crystal, system, functional, remark, C11 [GPa], C12 [GPa], C13 [GPa], C33 [GPa], C44 [GPa]
wurtzite Al0.83Sc0.17N with Gd on 16.7% of the cation sites, "stress-free, one quasi-random Al32Sc8Gd8N48 cell, single domain", HSE06, not checked against measurements, 271, 138, 123, 230, 86